Calculated properties

Within GFN1-xTB (tight binding), AlB₃N₄ in #25 (remark: doubtful: it relaxed to a cell whose proportions differ from the given one's by over 8%) is found to have a conduction-band effective mass of 1.39 m₀. Zn₂CaP₂ in #164 was studied in PBEsol+D3(BJ), where its conduction-band effective mass equals 0.33 m₀. Hf₂GeSiO₈ in #12 was studied in DFT (PBEsol), where its conduction-band effective mass equals 0.40 m₀. ZnMgSSe in #156 (at a pressure of 6 GPa) was studied in GLLB-SC, where its conduction-band effective mass equals 0.23 m₀. Within r2SCAN meta-GGA, a freestanding sheet of InS (biaxial in-plane strain ε = -1%) is found to have a conduction-band effective mass of 0.38 m₀. Within DFT (PBE), GaCa₄LiAs₄ in #8 (remark: doubtful: the gap is so narrow that the bands may be inverted) is found to have a conduction-band effective mass of 0.13 m₀. MgSiN₂ in #160 was studied in DFT (PBEsol), where its conduction-band effective mass equals 0.27 m₀. Within DFT (PBE), CdMgS₂ in #166 is found to have a conduction-band effective mass of 0.29 m₀. Within r2SCAN+rVV10, CdMg4S3Se2 in R3m is found to have a conduction-band effective mass of 0.25 m₀. CdZnSi2O6 in R3 (+4.5% biaxial strain in the (0001) plane, other dimensions held) was studied in r2SCAN meta-GGA, where its conduction-band effective mass equals 0.30 m₀. MgSnO3 in Pnma was studied in r2SCAN meta-GGA, where its conduction-band effective mass equals 0.31 m₀. Within PBE+U, Zr₂ScKO₆ in #38 is found to have a conduction-band effective mass of 1.52 m₀. MoWO₆ in #103 was studied in DFT (PBEsol) (remark: doubtful), where its conduction-band effective mass equals 0.24 m₀. Within DFT-LDA, ScNbO4 in P-4m2 (at 4 GPa) (remark: doubtful) is found to have a conduction-band effective mass of 0.59 m₀. Within DFT-LDA, Sn₃CdO₄ in #99 is found to have a conduction-band effective mass of 0.93 m₀. Within DFT (PBEsol), As₂O₅ in #43 (under biaxial strain of +1.2% in the (100) plane) is found to have a conduction-band effective mass of 0.46 m₀. Within DFT (PBEsol), YAgO₂ in #166 is found to have a conduction-band effective mass of 0.30 m₀. TiO₂ in #181 (under biaxial strain of -1% in the (0001) plane) was studied in GFN1-xTB (tight binding), where its conduction-band effective mass equals 2.11 m₀. As measured, unstrained TiO2 (anatase, I41/amd) has an electron mass of 1 m_e (approximate). Within DFT (PBE), a freestanding sheet of Bi₄Se₃Te₃ is found to have a conduction-band effective mass of 0.10 m₀. CaH₁₂O₆Br₂ in #150 was studied in DFT (PBEsol), where its conduction-band effective mass equals 0.40 m₀. Al₃YN₄ in #156 (using the ScAl₃N₄ cell parameters) was studied in DFT (PBEsol), where its conduction-band effective mass equals 0.35 m₀. WGePbO6 in P2 was studied in DFT (PBE), where its conduction-band effective mass equals 1.16 m₀. Within rev-vdW-DF2, BiBr₃ in #182 ((0001) in-plane biaxial strain of -4.5%, no out-of-plane cell relaxation) is found to have a conduction-band effective mass of 0.59 m₀. Within DFT (PBE), Au₆KRbS₄ in #8 (uniaxial strain ε = -1.5% along [001]) is found to have a conduction-band effective mass of 0.37 m₀. Within GLLB-SC, a sheet of W2MoS6 (+1% biaxial strain in its plane) is found to have a conduction-band effective mass of 0.35 m₀. A freestanding sheet of BiSbSe₃ was studied in r2SCAN meta-GGA, where its conduction-band effective mass equals 0.13 m₀. Within GFN1-xTB (tight binding), 39R-SiC (uniaxial strain ε = +0.75% along [0001]) is found to have a conduction-band effective mass of 0.64 m₀. When unstrained SiC (alpha, wurtzite, P63mc) is measured, the electron mass is 0.6 m_e (300 K). Within DFT-LDA, MoTiZnO₆ in #8 (remark: doubtful) is found to have a conduction-band effective mass of 1.87 m₀. Within DFT (PBEsol), Cs₂SiP₂ in #72 ([010] axis strained by -1.5%, remaining dimensions unchanged) is found to have a conduction-band effective mass of 0.55 m₀. Zn₃As₂O₈ in #15 was studied in DFT (PBEsol), where its conduction-band effective mass equals 0.35 m₀. AlInPSb in #115 was studied in TPSS (remark: doubtful: the gap is so narrow that the bands may be inverted), where its conduction-band effective mass equals 0.05 m₀. Within r2SCAN meta-GGA, WNa₃N₃ in #9 ((010) in-plane biaxial strain of +1.5%, no out-of-plane cell relaxation) is found to have a conduction-band effective mass of 0.73 m₀.